First-principles data

[DFT (PBEsol)] CrFePt2 (space group #51) (remark: doubtful): density = 15.73 g/cm³, mean nearest-neighbor separation = 2.611 angstrom
[r2SCAN meta-GGA] PtCu6In (space group #187): density = 10.94 g/cm³, mean nearest-neighbor separation = 2.585 angstrom, lattice constant a = 5.307 angstrom, c-axis length = 4.304 angstrom, ⟨dNN⟩ (Pt site, 12-fold coordination) = 2.656 angstrom
[r2SCAN meta-GGA] Hf4NiGa (space group #124): density = 12.45 g/cm³, mean nearest-neighbor separation = 2.690 angstrom, lattice constant a = 6.543 angstrom, c-axis length = 5.249 angstrom, ⟨dNN⟩ (Ni site, 10-fold coordination) = 2.703 angstrom
[r2SCAN meta-GGA] Ba3La6CoCu2 (space group P-31m), P-31m order with 33% unlike pairs: density = 5.104 g/cm³, mean nearest-neighbor separation = 3.192 angstrom, lattice constant a = 7.341 angstrom, c-axis length = 19.96 angstrom
[r2SCAN meta-GGA] HfPdAgAl (space group #131): density = 10.30 g/cm³, mean nearest-neighbor separation = 2.802 angstrom
[DFT (PBEsol)] RbZnInCl6 (space group #149): density = 3.045 g/cm³, mean nearest-neighbor separation = 2.547 angstrom, lattice constant a = 6.433 angstrom, c-axis length = 7.280 angstrom, ⟨dNN⟩ (Rb site, 6-fold coordination) = 3.252 angstrom
[DFT (PBEsol)] RuMn3Ag2 (space group #6): density = 9.286 g/cm³, mean nearest-neighbor separation = 2.616 angstrom, lattice constant a = 4.584 angstrom, unit-cell parameter b = 4.497 angstrom, c-axis length = 4.763 angstrom, β (conventional cell) = 118.7 deg
[HSE06 hybrid DFT] CaPdO3 (space group #186): density = 4.721 g/cm³, mean nearest-neighbor separation = 2.030 angstrom, lattice constant a = 5.466 angstrom, c-axis length = 5.288 angstrom, ⟨dNN⟩ (Pd site, 6-fold coordination) = 1.981 angstrom